In4PNAs2 [Pm]
functional: GGA-PBE
remark: doubtful: it includes the strain energy of another functional's geometry
alloy formation enthalpy from the R3m parent compounds In2PAs and In2NAs: 22.15 meV atom⁻¹